PtGaAlO5 (Pnnm)
functional: r2SCAN
total magnetic moment per atom: 0.00 μ_B/atom

Co3 Ga2 Sc3 Sn1 (P-62m, No. 189)
functional: r2SCAN
remark: the magnetic order is undecided
total magnetic moment per atom: 0.00 μ_B/atom

Al1 B1 Ge1 O5 (Pnnm, No. 58)
functional: r2SCAN+U
total magnetic moment per atom: 0.00 μ_B/atom

SrIn2GeO6 (P-1)
functional: r2SCAN
total magnetic moment per atom: 0.00 μ_B/atom

Fe4 Ni2 Pt1 (C2/m, No. 12)
functional: r2SCAN
total magnetic moment per atom: 1.95 μ_B/atom

Ba1 Pd6 S8 Ti1 (Pm-3, No. 200)
functional: r2SCAN
remark: the magnetic order is undecided
total magnetic moment per atom: 0.00 μ_B/atom

O18 Ru3 Sr6 Ta1 Ti1 (R3, No. 146)
functional: r2SCAN
total magnetic moment per atom: 0.00 μ_B/atom

Fe4 O7 Pb1 (P2₁/m, No. 11)
functional: HSE06
total magnetic moment per atom: 0.00 μ_B/atom

Zn3InN3 (P2)
functional: r2SCAN
total magnetic moment per atom: 0.00 μ_B/atom

Ga1 Ir1 O6 W1 (P4₂nm, No. 102)
functional: r2SCANh
total magnetic moment per atom: 0.00 μ_B/atom

Fe1 Li1 O7 P2 (P1, No. 1)
functional: r2SCAN+U
remark: the magnetic order is undecided
total magnetic moment per atom: 0.36 μ_B/atom

Mg2 Sc1 Si2 (P6₃/mmc, No. 194)
functional: r2SCAN
total magnetic moment per atom: 0.00 μ_B/atom